bare Ru(0001) slab, reaction HfCp(OMe)3 → Hf(C5H5)(OMe)2* + OMe* (HfCp(OMe)3 = (cyclopentadienyl)trimethoxohafnium) at a full inhibitor layer of butanethiol (bound by BuSH → C4H9S* + ½ H2; 5.7 per nm²), A = 1.57 nm², P = 10 Pa / transition-state theory on r2SCAN+rVV10 (remark: not checked against measurements; a structure isn't fully relaxed; from a constrained structure, not a true saddle; with estimated vibrations) / log10 of the pre-exponential factor for the reaction from the adsorbed state in s⁻¹ at 250 °C: 9.1 / log10[k(250 °C)/s⁻¹] for the adsorbed precursor state reacting: -56.7